First-principles data

Q: What does HSE06 hybrid DFT give for a Rh interstitial defect in GaN (gallium nitride) (charge 0, spin 1/2, about C1 symmetry, nucleus: Ga with 4 N at 1.91 to 1.95 Å, 4.16 Å from the atom with the most spin)?
A: The CQ(⁶⁹Ga) is -4.11 MHz, the asymmetry of the EFG tensor is 0.46, the spin density integrated over the atom's Voronoi cell is 0.009 electrons, the PAW-sphere s spin population of the atom is 0.004 electrons, the spin-up minus spin-down p occupation in the atom's PAW sphere is 0.006 electrons and the d-orbital spin population in the atom's PAW sphere is 0.002 electrons.

Q: What does HSE06 hybrid DFT give for substitutional Mo on the Ga site in monoclinic Ga2O3 (charge +1, spin 1, on the Ga site with 6 O at a mean 2.00 Å, about C1 symmetry, nucleus: Ga with 4 O at 1.82 to 1.87 Å, 3.4 Å from the atom with the most spin) (remark: the sign means little, as η is near 1)?
A: The CQ(⁶⁹Ga) is -22.7 MHz and the asymmetry of the EFG tensor is 0.91.